With DFT-r2SCAN, we obtain for WAl6Ge (Pm-3) an unscreened plasma energy of the conduction electrons of 3.43 eV, a lowest bulk plasmon energy of 17.79 eV, a solar absorptance α_s (opaque) of 42 %, a luminous transmittance of a 10 nm thick film of 13 % and an average interband ε₂ between 800 and 2500 nm of 25.

With DFT-r2SCAN, we obtain for Y5AgZn2 (I4/mcm) an unscreened plasma energy of the conduction electrons of 2.06 eV, a smallest principal value of unscreened ħω_p of 1.89 eV, a lowest bulk plasmon energy of 12.51 eV, a quasi-static Q_LSPR (−ε_1/ε_2) at 633 nm of 0.83, a solar absorptance α_s (opaque) of 37 % and a luminous transmittance of a 10 nm thick film of 42 %.